Computed values

| Crystal | Theory | Resistivity at 300 K [μΩ cm] |
|---|---|---|
| cubic Laves phase Al₂La | DFT (r2SCAN) | 51.2 |